Simulation summary

[DFT (r2SCAN)] Hf4Zn2In5 [P2/m]: ρλ figure of merit along the worst transport axis = 64.6 ×10⁻¹⁶ Ω m²
[DFT (r2SCAN)] W2Ni8Pt [C2/m]: average net Bader charge per W atom = 0.94 e, average net Bader charge per Ni atom = -0.12 e, average net Bader charge per Pt atom = -0.91 e
[DFT (r2SCAN)] Ga2Co2YB [#123]: real relative permittivity (n² − k²) at 633 nm = 3.6, ε2 at 633 nm = 12
[DFT (r2SCAN)] Mg5RhAu4 [P4/mmm]: R(450 nm) = 76 %, R(550 nm) = 81 %, R(633 nm) = 82 %, R(650 nm) = 81 %